First-principles data

Calculations on a (010)-oriented surface of orthorhombic NbTiZrN$_{3}$ in Imm2 (8.8 Å film) with PBE yield a work function of 2.58 eV. With PBEsol, we obtain for a (110)-oriented surface of tetragonal PbNa in P4/mmm (7.1 Å film) a work function of 3.18 eV. Calculations on the (110) surface of TiFe in Pm-3m (12.4 Å film) with PBEsol yield a work function of 4.51 eV. Calculations on the (001) surface of PdSi in P213 (9.8 Å film) with r²SCAN yield a work function of 4.65 eV. Calculations on a (001)-oriented surface of monoclinic ordered Zr$_{0.5}$Ti$_{0.5}$Si$_{2}$ in C2/m (7.2 Å film) with r²SCAN yield a work function of 4.29 eV. With AM05, we obtain for the (10-10) surface of Mg2Sn in P-62m (19.4 Å film) a work function of 3.31 eV. Calculations on a two-dimensional crystal of rhombohedral ZnCuAsBr in R3m (2 layers) with r²SCAN (remark: doubtful) yield a work function of 5.21 eV. With PBE, we obtain for a (001)-oriented surface of orthorhombic Ni$_{2}$CoSi$_{6}$ in Immm (11.4 Å film) a work function of 4.84 eV. Calculations on the (110) surface of CaB6 in Pm-3m (5.9 Å film) with r²SCAN (remark: doubtful) yield a work function of 5.14 eV. Experiment gives CaB6 (Pm-3m) a work function of 2.86 eV (thermionic emission). Calculations on a (11$\bar{2}$0)-oriented surface of hexagonal Cu$_{2}$ScN$_{2}$I in P$\bar{6}$m2 (6.5 Å film) with PBEsol yield a work function of 4.53 eV. With PBE, we obtain for a (11$\bar{2}$0)-oriented surface of rhombohedral Ta$_{2}$CS in R$\bar{3}$m (14.6 Å film) a work function of 4.04 eV. Calculations on a (11$\bar{2}$0)-oriented surface of rhombohedral CSi$_{3}$ in R3m (6.6 Å film) with PBEsol yield a work function of 4.81 eV. Calculations on a (110)-oriented surface of CsCl-type LaMg (11.2 Å film) with r²SCAN yield a work function of 3.14 eV. Calculations on a (010)-oriented surface of orthorhombic Hf$_{4}$CN in Cmmm (3.8 Å film) with PBEsol yield a work function of 3.73 eV. Calculations on a (001)-oriented film of Al$_{2}$Ni (about 12 Å thick ({001} on the underlying tetragonal axes), with Sn for the outermost Al) with r²SCAN yield a work function of 4.77 eV. Calculations on a (001)-oriented surface of MnP-type PdGe in Pnma (9.3 Å film) with PBEsol yield a work function of 4.63 eV. Calculations on a (110)-oriented film of Ra (about 11 Å thick, with Hf for the outermost Ra) with r²SCAN yield a work function of 3.53 eV. Calculations on the (11-20) surface of LiCoO2 in P63mc (5.7 Å film) with PBE yield a work function of 4.67 eV. Experiment gives LiCoO2 (R-3m) a work function of 4.36 eV (p-type). Calculations on a (100)-oriented surface of orthorhombic MoVTi$_{2}$N$_{2}$ in Imm2 (4.0 Å film) with LDA yield a work function of 3.82 eV. With PBE, we obtain for I substituting for S in a sheet of Ge4SSe3 (1 in 4) a work function of 4.13 eV. Calculations on a (10$\bar{1}$0)-oriented surface of trigonal CuAuGe$_{2}$ in P$\bar{3}$m1 (3.4 Å film) with PBE yield a work function of 4.52 eV. With PBE, we obtain for a (110)-oriented film of AuTi (about 7 Å thick) a work function of 4.04 eV. With PBE, we obtain for a (010)-oriented surface of monoclinic ordered PtGe$_{0.5}$Si$_{0.5}$ in P2$_{1}$/m (5.5 Å film) a work function of 4.74 eV. With LDA, we obtain for a Ga atom occupying a Ge lattice site in a sheet of GeSb$_{2}$Te$_{4}$ (1 in 4) a work function of 4.94 eV.